Simulation summary

- ScSeS (space group P21): r2SCAN (remark: doubtful: the cell's symmetry or starting geometry may have kept it from a lower structure) theoretical band gap 0.0 eV
- CuScSrTe3 (space group Cmcm), (110) face, 4.0 Å film: WC theoretical band gap 0.9 eV